Computed values

RPBE+D3 run on ordered CdSe0.75S0.25 (Pm-3m, no. 221), neutral vacancy on the selenium sublattice (VSe), 32-atom host supercell (remark: doubtful: the average over energy may be far from the value at the Fermi level itself, and can even change the other way) finished: DOS within ~0.4 eV of E_F = 0.122 states/eV per atom
LDA run on ordered In0.125Ga0.375Al0.5 (Pm, no. 6) finished: DOS within ~0.4 eV of E_F = 0.382 states/eV per atom
PBE run on ordered Ta0.5Nb0.5C (P-6m2, no. 187), substitutional phosphorus impurity at the carbon site (PC), P doping level: 25% finished: DOS within ~0.4 eV of E_F = 0.456 states/eV per atom
PBEsol run on PtSeTe (P3m1) finished: DOS within ~0.4 eV of E_F = 0.327 states/eV per atom